{"compound": "H interstitial (H_i) near the interface, o-HfO2(100) on a-SiO2", "system": "1.5 Å into the amorphous SiO2 from interface 2, bonded to 1 O at charge +1, bonded to 1 Hf + 1 Si at charge -1, Fermi level at the VBM of orthorhombic HfO2, against H2 molecules", "method": "HISS", "remark": "one site in one model; the H stays a proton, with its electrons on the stack's own atoms; not checked against measurements", "formation energy (charge 0) [eV]": 2.00}
{"compound": "atomic N on CH3-precovered Ru(0001) (5.9 CH3/nm²)", "system": "supercell area of 1.02 nm²", "method": "rev-vdW-DF2", "remark": "this method missed its lab check on clean surfaces", "formation energy (against NH3(g) and H2(g)) [eV]": -0.17, "change in adsorption energy from the clean surface (positive if weaker) [eV]": 0.20}
{"compound": "interstitial H near the Al2O3–InAs(001) interface (In-terminated InAs)", "system": "0.1 Å into the amorphous Al2O3 from interface 2, the lower cation-terminated (001) face of InAs against Al2O3, bonded to 1 O at charge +1, bonded to 1 O at charge -1, Fermi level at the VBM of InAs, against H2 molecules", "method": "hybrid DFT (HSE06)", "remark": "one site in one model; includes a wider rearrangement of the stack; the H stays a proton, with its electrons on the stack's own atoms; a charge may be bound only by the small cell; not checked against measurements", "formation energy (charge 0) [eV]": -0.70}
{"compound": "interstitial O near the interface of SiO2 on Si0.5Ge0.5(001) strained to Si", "system": "0.1 Å into the Si0.5Ge0.5 from interface 1, bonded to 2 Si at charge 0, bonded to 2 Si at charge -2, Fermi level at the VBM of Si0.5Ge0.5, against O2 molecules", "method": "DFT (r2SCAN)", "remark": "one site in one model; not checked against measurements", "formation energy (charge 0) [eV]": -4.07}
{"compound": "adsorbed CCHCHCHC on Ir(111) with preadsorbed O at 5.8 atoms/nm²", "system": "supercell area of 1.03 nm²", "method": "RPBE//rev-vdW-DF2", "remark": "the same calculation in rev-vdW-DF2 missed its lab check on clean surfaces; the layer rearranges into a higher form than its reference, and a lower one may exist", "formation energy (against CH4(g) and H2(g)) [eV]": 7.08, "change in adsorption energy from the clean surface (positive if weaker) [eV]": 1.04}
{"compound": "amorphous gallium zinc oxide (1:1 Ga:Zn) with one O replaced by Cl", "system": "averaged over sites, EF = CBM, ½Cl2 and ½O2 references", "method": "HSE06 (relaxed in HSE06)", "remark": "a learned potential made the glass; not checked against measurements", "formation energy (charge +1) [eV]": 2.39}
{"compound": "atomic H adsorbed on Si-terminated MnP-type RhSi(011) (axes b < a < c) precovered with 4.4 CH2CHCH2 per nm²", "system": "supercell area of 1.58 nm²", "method": "rev-vdW-DF2", "remark": "this method missed its lab check on clean surfaces", "formation energy (against H2(g)) [eV]": -0.41, "change in adsorption energy from the clean surface (positive if weaker) [eV]": -0.12}
{"compound": "amorphous gallium zinc oxide (1:2 Ga:Zn) with one O replaced by F", "system": "O site originally coordinated by two Ga (1.89, 1.95 Å) and two Zn (2.09, 2.15 Å), Fermi level at the CBM, relative to ½F2 and ½O2", "method": "hybrid DFT (HSE06)", "remark": "a learned potential made the glass; not checked against measurements; one site in one model; may include the glass's own relaxation", "formation energy (charge +1) [eV]": -0.36, "formation energy (charge -1) [eV]": -0.05}
{"compound": "single absorbed water molecule (intact H₂O or 2 OH) in bulk amorphous In-Ga oxide, In:Ga = 3:1", "system": "at a site beside a void where it rests at charge 0 as two hydroxyls, with O bonded to In at 2.06 Å, In at 2.16 Å, and O bonded to In at 2.17 Å, In at 2.21 Å, Fermi level at the conduction band minimum, against water vapour", "method": "DFT (r2SCAN)", "remark": "a learned potential made the glass; not checked against measurements, and a related check on crystals missed; without dispersion; one site in one model; includes a lasting rearrangement of the glass", "formation energy (charge 0) [eV]": -1.14}
{"compound": "interstitial Cl in amorphous In-Ga-Zn oxide (In:Ga:Zn = 2:1:2)", "system": "at a site where it rests at charge -1 as a chloride ion, with Cl bonded to Zn at 2.57 Å, Ga at 2.60 Å, Zn at 2.63 Å, In at 2.66 Å, In at 2.98 Å, Fermi level at the conduction band minimum, against ½Cl2", "method": "DD-PBE0", "remark": "a learned potential made the glass; not checked against measurements; one site in one model", "formation energy (charge -1) [eV]": -0.80}
{"compound": "cyclo[CH2CHCHCHCHCH](ads) on Rh(100)", "method": "rev-vdW-DF2", "remark": "this method missed its lab check", "formation energy (against CH4(g) and H2(g)) [eV]": 3.75}
{"compound": "gallium occupying an arsenic lattice site near the interface of Al2O3 on As-terminated GaAs(001)", "system": "1.5 Å into the GaAs from interface 2, the lower As-terminated (001) face of GaAs against Al2O3, at a site bonded to 1 Al + 1 As + 2 Ga, Fermi level at the VBM of GaAs, against α-Ga and grey As", "method": "HISS", "remark": "one site in one model; a hybrid's energy for a metal is a doubtful reference; not checked against measurements", "formation energy (charge -1) [eV]": 2.01, "formation energy (charge -2) [eV]": 3.05}
{"compound": "Al(CH3CH(CH2)CH3)Cl adsorbed on Al/Cu-terminated θ-CuAl2(101)", "method": "RPBE//rev-vdW-DF2", "remark": "the same calculation in rev-vdW-DF2 missed its lab check", "formation energy (against Al(s), CH4(g), HCl(g) and H2(g)) [eV]": 1.80}
{"compound": "Zn_Hf near the a-HfO2/a-InGa3Zn2O8 interface", "system": "a-HfO2, 2.5 Å from interface 2, 6-fold O-coordinated site, EF = VBM of a-InGa3Zn2O8, μ referenced to hcp Zn and hcp Hf", "method": "hybrid DFT (HSE06)", "remark": "one site in one model; includes a wider rearrangement of the stack; a hybrid's energy for a metal is a doubtful reference; not checked against measurements", "formation energy (charge +3) [eV]": 4.52, "formation energy (charge +2) [eV]": 5.48, "formation energy (charge +1) [eV]": 7.19}
{"compound": "N_O centre near the interface of Al2O3-capped GaN(0001)", "system": "2.7 Å into the amorphous Al2O3 from interface 1, the Ga face, (0001), of GaN against Al2O3, at a site bonded to 3 Al, Fermi level at the VBM of GaN, against N2 molecules and O2 molecules", "method": "hybrid DFT (HSE06)", "remark": "one site in one model; not checked against measurements", "formation energy (charge 0) [eV]": 4.92, "formation energy (charge -1) [eV]": 6.39}
{"compound": "interstitial H near the interface of HfO2/SiO2 on Si0.75Ge0.25(001) strained to Si", "system": "1.4 Å into the amorphous SiO2 from interface 4, the lower (001) face of Si0.75Ge0.25 against SiO2, bonded to 1 Si at charge +1, bonded to 1 Si at charge -1, Fermi level at the VBM of Si0.75Ge0.25, against H2 molecules", "method": "DFT (r2SCAN)", "remark": "one site in one model; its rebonding leaves an atom further out short of a bond; not checked against measurements", "formation energy (charge +1) [eV]": 0.91, "formation energy (charge 0) [eV]": 0.96, "formation energy (charge -1) [eV]": 1.47}